Computed values

compound; space group; functional; mean interatomic distance between chromium and its 6 nearest neighbouring atoms [Å]; mean interatomic distance between molybdenum and its 6 nearest neighbouring atoms [Å]
Ti4CrMoN6; C2/m; DFT (PBEsol); 2.065; 2.152